Computed values

DFT (PBEsol) predicts that Ag3 cluster adsorbed on clean InP(110) (lowest form found, unreacted with the surface) (remark: the same calculation in r2SCAN+rVV10 missed its lab check) has an E$_b$/n relative to isolated adatoms (positive = attractive) of 0.43 eV, a binding energy of one atom to the rest of the adsorbed cluster, relative to an isolated adatom (positive if bound) of 0.29 eV, an energy per atom relative to the bulk metal of 0.71 eV and a mean adsorption energy per atom relative to free atoms (positive = exothermic) of 2.38 eV.

HSE06 on r2SCAN geometries gives a Zn atom (bonded to 5 O; 3.87 Å from the defect) at interstitial H (charge -1; as a hydroxyl; nearest metals Zn at 2.4 Å, Zn at 2.4 Å, Zn at 2.6 Å, Zn at 2.6 Å and Zn at 3.3 Å) in a-Ga-Zn-O (cation ratio Ga:Zn = 1:5) (remark: such values missed their lab check; a learned potential made the glass; it may ionize in a larger cell; metals trap two of the electrons, and in HSE06 such forms are almost never as stable as charge +1; includes a lasting rearrangement of the glass) a QCC C_Q for Zn-67 of 28.7 MHz.

r2SCAN ΔSCF on r2SCAN+rVV10 geometries predicts that an F atom (in a molecule with no bond to the surface; bonded to C; F-C 1.31 Å; one of 4 alike) of intact adsorbed hexafluorobutadiene on amorphous SiO2 with 4.1 OH per nm² (coverage 0.69 per nm²) (remark: its lab check passed, but had no case like this; one small patch, and a learned potential made the glass; the surface is metastable, as it has a lower form) has an E$_B$(F 1s) (adsorbate-free surface E$_{vac}$ = 0, calibrated to one experimental line) of 693.99 eV.

PBE0-D4//rev-vdW-DF2 gives solid Al2(NEt2)2(tBu)2Cl2 (molecular crystal, space group P-1, 1 formula unit per primitive cell, hypothetical packing copied from the Ga analogue) (remark: the same calculation in rev-vdW-DF2 missed its lab check on differences between like compounds; melting and decomposition are ignored; this method overstates metal-organics' vapor pressures, on average over tenfold) a vapour pressure at 25 °C expressed as log₁₀(p/Pa) of -2.0, a vapour pressure at 150 °C expressed as log₁₀(p/Pa) of 3.7, a vapour pressure at 200 °C expressed as log₁₀(p/Pa) of 5.1, a vapour pressure at 250 °C expressed as log₁₀(p/Pa) of 6.2 and a temperature giving 1 Torr saturation vapor pressure over the solid of 379 K.

scalar-relativistic PBE0 predicts that an isolated pair of neutral Ge and Y atoms (lowest electronic state found, relative to the separate atoms) (remark: not checked against measurements) has an interaction energy ΔE$_{int}$ at 2.2 Å of -1.228 eV.

r2SCAN+rVV10//rev-vdW-DF2 predicts that IrAl(110), Al/Ir-terminated: cyclo[C(CCH)CHCHCHCH]* → cyclo[C(CCH)CCHCHCH]* + H* (remark: the same calculation in rev-vdW-DF2 missed its lab check) has an intrinsic activation energy of the surface step, from the adsorbed reactant of 0.51 eV.

r2SCAN+rVV10 predicts that the reaction SiHCl3(g) → SiCl3* + H* (dissociative adsorption) at two neighbouring atoms of a step's edge (bare Si and bare Si) on otherwise H-covered Si(001)-(2×1) with SB steps (nonrebonded) (4.73 nm² cell) (remark: its electronic state is in doubt) has a zero-point energy correction to the activation energy from the adsorbed state of -0.08 eV and a zero-point energy correction to the transition-state energy relative to the separated reactants of -0.07 eV.

rev-vdW-DF2 predicts that CHNC(CH$_3$)NC/Co(0001) (remark: some starts fell apart, so it may be short-lived) has a net Bader charge of the adsorbate of -0.94 e, a ΔΦ upon adsorption (1 adsorbate per 0.85 nm²) of -0.78 eV and a highest harmonic vibrational frequency of the adsorbate of 3062 1/cm.

RPBE//rev-vdW-DF2 gives the bond-breaking step that turns adsorbed SiH$_3$F into adsorbed SiH$_3$ plus fluorine adatom on Ni/Si-terminated NiSi(111) an energy of the activated complex relative to the reactant in the gas phase of 0.95 eV.

HSE06 hybrid DFT gives O interstitial in amorphous In-Zn-O (In:Zn = 1:1) (at a site where it rests at charge 0 as a peroxide ion, with O bonded to Zn at 1.99 Å, Zn at 2.16 Å, In at 2.21 Å, and O bonded to Zn at 2.12 Å, Zn at 2.19 Å, In at 2.30 Å) (remark: a learned potential made the glass; not checked against measurements, and a related check on crystals missed; a single hole may be bound too weakly; one site in one model) an effective electron correlation energy (U) of -0.62 eV.

RPBE predicts that Co adatom on Co(1 ML)/Cu(100), pseudomorphic (remark: the same calculation in r2SCAN+rVV10 missed its lab check on metal adatoms; the added element's arrangement is assumed) has an E$_b$ of the adatom relative to the free atom (negative = bound) of -4.093 eV.

DFT (PBEsol) gives tetragonal (P42/nmc) ZrO$_2$ co-doped with Y on 6.25% and Gd on 6.25% of the cation sites, with compensating vacancies on 3.12% of the O sites (stress-free, one quasi-random Zr28Y2Gd2O62 cell) (remark: the same calculation in r2SCAN+rVV10 missed its lab check) an ε$_r$^S (static, mean) of 36.3, a smallest principal component of the clamped static dielectric tensor of 32.2, an intermediate principal value of the clamped static dielectric tensor of 36.3 and a largest principal static relative permittivity ε^S of 40.3.

r2SCAN + Landauer transport gives an interlayer of fluorine (11.4 atoms/nm²) sandwiched between Si-terminated (111) surfaces of fluorite-structure CoSi$_2$ (listed from the bottom up, close-packed rows parallel, the two leads aligned) (remark: this method missed its lab check on sharp joins of pure metals; an idealized interface; tunneling, so only an order of magnitude; a lower structure may exist) an area-specific resistance of 227 fΩ m², a mean electron reflection probability of 99.5 % and a ballistic Landauer conductance per unit area of 0.004387 ×10¹⁵ S/m².

LAK on r2SCAN geometries predicts that a Ga atom (bonded to 4 O; 3.73 Å from the defect) at interstitial H (charge -1; as a hydroxyl; nearest metals Ga at 2.4 Å, In at 2.7 Å, In at 2.8 Å, Ga at 3.1 Å and Zn at 3.4 Å) in amorphous In-Ga-Zn oxide (In:Ga:Zn = 1:3:2) (remark: such values missed their lab check; a learned potential made the glass; metals trap two of the electrons, and in HSE06 such forms are almost never as stable as charge +1) has a nuclear quadrupole coupling constant C_Q of ⁷¹Ga of 12.1 MHz.

transition-state theory with Eckart tunneling on PW6B95-D3(BJ)//ωB97X-D3(BJ) gives the MoO$_2$F + HF abstraction channel of the gas-phase H + MoO$_2$F$_2$ reaction (remark: not checked against measurements) a log10 k$_{HPL}$ at 100 °C (k in cm³/molecule/s) of -18.3, a log10 k$_{HPL}$ at 200 °C (k in cm³/molecule/s) of -16.7, a log10 k$_{HPL}$ at 300 °C (k in cm³/molecule/s) of -15.6 and a log10 k$_{HPL}$ at 400 °C (k in cm³/molecule/s) of -14.8.

PBE0-D3(BJ)//ωB97X-D3(BJ) predicts that gaseous Hf(OMe)4(AsH3) (name: (arsine)tetramethoxohafnium) (remark: not checked against measurements) has a vertical ionization energy of 8.72 eV, an IP_ad (cation rearranges during geometry optimization) of 7.22 eV, an adiabatic electron affinity EA_ad (anion undergoes rearrangement) of 0.14 eV and a vertical detachment energy of the rearranged anion of 2.62 eV.

r2SCAN meta-GGA predicts that an O atom (bonded to 1 In and 3 Zn; 3.84 Å from the defect) at interstitial H (charge -1; as a hydroxyl; nearest metals Zn at 2.3 Å, Zn at 2.5 Å, In at 2.5 Å, In at 2.8 Å and Ga at 3.0 Å) in non-crystalline In–Ga–Zn oxide with [In]:[Ga]:[Zn] = 3:1:1 (remark: such values missed their lab check; a learned potential made the glass; metals trap two of the electrons, and in HSE06 such forms are almost never as stable as charge +1; includes a lasting rearrangement of the glass) has an electric quadrupole coupling constant C_Q of the O-17 nucleus of 3.26 MHz and a η (EFG) of 0.80.

ωB97M-V/SMD//B3LYP-D4 gives water-induced Si–C bond rupture in a low-κ organosilicate modeled as a Si(OH)$_3$-CH$_3$ cluster in aqueous solution (3 further explicit waters, in pure water, associative path) (remark: this method missed its lab check; the change with temperature is unreliable) an effective activation Gibbs energy at 80 °C (maximum rise above the lowest preceding minimum, reactants included) of 218.5 kJ/mol, a log10 of the reaction rate per bond in 1/s from the Eyring equation for pure water at 80 °C of -19.5, an effective activation Gibbs energy at 160 °C (maximum rise above the lowest preceding minimum, reactants included) of 234.1 kJ/mol and a log10 of the reaction rate per bond in 1/s from the Eyring equation for pure water at 160 °C of -15.3.

CCSD(T)//ωB97X-D3(BJ) predicts that the gas-phase electron-impact dissociative ionization e + MoOCl(OH) → MoOCl⁺ + OH + 2e (remark: not checked against measurements; some of this molecule's thresholds have a large triples correction) has a thermochemical threshold at 0 K of 12.89 eV.

rev-vdW-DF2 predicts that the elementary step C$_2$H$_5$* + * → CH$_3$CH* + H* on Mo(110) has a C-H bond length in the transition state (breaking bond) of 1.62 Å, a magnitude of the TS imaginary frequency with the slab atoms held fixed of 1060 1/cm, a net adsorbate charge at the transition state from Bader analysis of -0.76 e and a ZPE correction to E$_a$,fwd of -0.16 eV.

scalar-relativistic ωB97M-V predicts that an isolated system of one neutral carbon atom and one neutral barium atom (lowest electronic state found, classical scattering by the repulsive part of the potential, by centre-of-mass energy) (remark: not checked against measurements) has a momentum-transfer cross section at 100 eV of 3.02 Å², a momentum-transfer cross section at 300 eV of 1.73 Å², a momentum-transfer cross section at 1000 eV of 0.809 Å² and a momentum-transfer cross section at 3000 eV of 0.352 Å².

r2SCAN+rVV10 gives monoclinic P21/c Hf$_{0.5}$Zr$_{0.5}$O$_2$ with uncompensated V_O on 1.56% of the O sites (clamped to the polar phase's (001) plane at 0% biaxial strain, in its own lowest orientation, one quasi-random Hf16Zr16O63 cell) an average Born effective charge of Hf of 5.23 e, an average Born effective charge of Zr of 5.13 e and an average Born effective charge of O of -2.63 e.

ωB97M-V/SMD//B3LYP-D4 gives the aqueous Ga–Sb oxidation reaction between H$_2$O$_2$ and the GaCl$_2$(H$_2$O)–SbH$_2$ molecular cluster model of GaSb (3 further explicit waters, etchant at 1 mol/L, multistep oxidation) (remark: this method missed its lab check; the change with temperature is unreliable; B3LYP-D4 and ωB97M-V disagree, so the saddle may be misplaced; probably too high, as this functional overestimates saddles with a long O-O bond; the metal has fewer neighbors than in many solids, so may react far more easily than its film; the metal may hold too few waters; ωB97M-V's barriers on metals are below measured ones) an effective activation Gibbs energy at 80 °C (maximum rise above the lowest preceding minimum, reactants included) of 121.6 kJ/mol and a common logarithm of the transition-state theory (TST) rate per bond per second in 1 molar etchant at 80 °C of -5.1.

harmonic transition-state theory on rev-vdW-DF2 gives *MoO(OH) → *MoO + *OH on the Si-terminated (110) facet of Mo$_3$Si (remark: this method missed its lab check on barriers) a log10 k$_f$(200 °C) in s⁻¹ of 4.6, a log10 k$_f$(300 °C) in s⁻¹ of 6.1, a log10 k$_f$(400 °C) in s⁻¹ of 7.2 and a 300 °C reverse rate constant per site at unit coverages, log10(k/s⁻¹) of 9.2.

PBEsol + defect scattering theory predicts that Ru$_{\mathrm{Al}}$ in intermetallic CuAl (space group C2/m, no. 12) (the 4i Al site whose nearest neighbor is Cu at 2.50 Å, cell with β = 125°) (remark: not checked against measurements) has a direction-averaged residual resistivity per atomic percent in the dilute limit of 30.0 μΩ cm per at.%.

rev-vdW-DF2 gives the reaction Ti(N(CH3)2)2(NH2)Cl2* → Ti(N(CH3)2)2(NH2)Cl* + Cl* on N/Ti-terminated TiN(100) (remark: this method puts whole depositions too far uphill) a reaction energy E$_{rxn}$, non-interacting separate adsorbates of -0.11 eV.

transition-state theory on ωB97M-V//r2SCAN+rVV10 gives the reaction O-[C3H9Si]* + GaCl3 → O-GaCl2* + [C3H9Si]Cl at a full inhibitor layer of (dimethylamino)trimethylsilane (bound by SiMe3(NMe2) + H* → SiC3H9* + C2H7N; 2.7 per nm²) on OH-terminated amorphous Al$_2$O$_3$ (7.2 OH nm⁻²) (1.11 nm² cell, gas at 10 Pa) (remark: not checked against measurements; one patch of a glass that a learned potential made; the slab has a lower form; with estimated vibrations) a base-10 logarithm of the per-site net rate in s⁻¹ at 150 °C, assuming no competing reactions of -6.6, a base-10 logarithm of the per-site net rate in s⁻¹ at 250 °C, assuming no competing reactions of -3.0 and a base-10 logarithm of the per-site net rate in s⁻¹ at 350 °C, assuming no competing reactions of -2.3.

LAK ΔSCF on r2SCAN geometries predicts that a Ti atom (bonded to 5 N at 1.97 to 2.14 Å; 2.3 Å from the defect's centre; in the electrode's outer plane) at an O vacancy (2.1 Å into the amorphous HfO2 from the electrode's outer plane) in a stack of amorphous HfO$_2$ layer between (001)-oriented TiN electrodes with an additional 5.2 oxygen atoms per square nanometre (remark: atoms' shifts narrowly missed their lab check; one small model of the interface; the stack has a lower, rebuilt form; includes a wider rearrangement of the stack; atoms move off their sites) has a Fermi-level-referenced Ti 2p3/2 binding energy (calibrated with one measured line) of 455.34 eV and a Ti 2p CLS vs. the average BE in the defect-free electrode interior of 0.41 eV.

HISS gives an O vacancy near the interface of amorphous HfO2 on amorphous In2O3 (0.6 Å into the amorphous In2O3 from interface 1, total charge 0, reaction: the O vacancy + H2 → 2 H on its cations) (remark: one path at one site in one model; not checked against measurements) an E$_a$ (forward) of 1.22 eV, an E$_a$,rev of 1.35 eV and an E$_{FS}$ − E$_{IS}$ of -0.13 eV.

harmonic transition-state theory on rev-vdW-DF2 predicts that the elementary step CH$_2$NH$_2$* + * → CHNH$_2$* + H* on W(110) (remark: this method missed its lab check on barriers) has a log10 k$_f$(200 °C) in s⁻¹ of 8.4, a log10 k$_f$(300 °C) in s⁻¹ of 9.2, a log10 k$_f$(400 °C) in s⁻¹ of 9.8 and a 300 °C reverse rate constant per site at unit coverages, log10(k/s⁻¹) of 4.6.

RPBE predicts that C$_2$H$_4$ adsorbate on the clean (0001) surface of ruthenium (coverage 0.99 per nm², intact) has a shortest C_ads–Ru_surf bond distance of 2.21 Å.

r2SCAN meta-GGA predicts that an O atom (bonded to 2 In, 1 Ga and 1 Zn; 2.72 Å from the defect) at an O vacancy holding one H (charge -1; as H on metal; the missing O was bonded to 3 In and 1 Ga; nearest metals Ga at 2.3 Å, In at 2.3 Å, In at 2.4 Å, In at 2.5 Å and Zn at 3.1 Å) in non-crystalline In–Ga–Zn oxide with [In]:[Ga]:[Zn] = 1:2:1 (remark: not checked against measurements; a learned potential made the glass; it may ionize in a larger cell; metals trap two of the electrons, and in HSE06 such forms are almost never as stable as charge +1; includes a lasting rearrangement of the glass; without the cell's charged background, about 0.2 eV higher per unit of positive charge; with the core hole its sign may differ) has an O 1s BE shift (initial state only) vs. mean O BE of the defect-free film of 0.47 eV and an O 1s binding energy shift without final-state effects, relative to the same atom in the absence of the defect of -0.11 eV.